Simulation summary

- zinc beryllium sulfide ZnBeS₂ [Pca2₁]: HSE06 calculated direct gap Eg^dir 4.42 eV, density 3.41 g cm⁻³, energy above the lowest-energy combination of other phases 18 meV per atom
- cesium scandium telluride CsScTe₂ [P6₃/mmc]: HSE06 calculated direct gap Eg^dir 2.19 eV, calculated energy gap including spin-orbit interaction 1.27 eV